| Crystal | Symmetry | System | Theory | Remark | Result |
|---|---|---|---|---|---|
| diamond (carbon) | - | substitutional Cl (ClC), charge state +2, 1 unpaired electron, free-carrier scattering neglected | HSE06 (partly with r2SCAN force constants) + T-matrix and Boltzmann transport | the same calculation in r2SCAN missed its lab check on dopants that give free carriers; leaves out scattering by the defect's spin or reorientation; rough, as it's largely extrapolated to long waves; from a small supercell, whose images affect the defect strongly; the force constants are rough | lattice thermal conductivity (LTC) with 1 × 10^21 defects/cm^3 at T = 300 K 198 W m-1 K-1 |
| 4H-silicon carbide | - | Mg substitutional on Si (MgSi), 4H, Si(k) site, q = -2, defect concentration 1×10²⁰ cm⁻³, free-carrier scattering neglected, directionally averaged | PBEsol (partly with r2SCAN force constants) + T-matrix and Boltzmann transport | the same calculation in r2SCAN missed its lab check on dopants that give free carriers | lattice thermal conductivity at 300 K with defect scattering from the mass difference only 419 W m-1 K-1 |
| beta-gallium oxide | C2/m | vacant Ga lattice site, Ga_tet site, q = -3, direction-averaged, no scattering from free electrons or holes | PBEsol (partly with r2SCAN force constants) + T-matrix and Boltzmann transport | the same calculation in r2SCAN missed its lab check on dopants that give free carriers; the defect's scattering is probably a little low; the change in the bonds probably reaches beyond the atoms calculated; a lower structure may have been missed; this charge state may not be the stable one | lattice contribution to the thermal conductivity at 300 K with 1 × 10¹⁷ defects per cm³ 17.0 W m-1 K-1; phonon thermal conductivity at 300 K and a defect density of 1 × 10¹⁸ cm⁻³ 16.9 W m-1 K-1; phononic thermal conductivity at 300 K with 1 × 10¹⁹ defects per cubic centimetre 16.2 W m-1 K-1; lattice thermal conductivity at 300 K for a defect concentration of 1 × 10²⁰ cm⁻³ 12.3 W m-1 K-1; lattice thermal conductivity (LTC) with 1 × 10^21 defects/cm^3 at T = 300 K 5.80 W m-1 K-1 |
| zinc-blende gallium arsenide | F4̄3m | K substitutional on Ga (KGa), charge state -2, off-center K, free-carrier scattering neglected, defect concentration 1×10²⁰ cm⁻³ | HSE06 (partly with r2SCAN force constants) + T-matrix and Boltzmann transport | the same calculation in r2SCAN missed its lab check on dopants that give free carriers; from a small supercell, whose images affect the defect strongly; rough, as an atom is too loosely held to be harmonic | lattice thermal conductivity at 300 K with defect scattering from the mass difference only 42.5 W m-1 K-1 |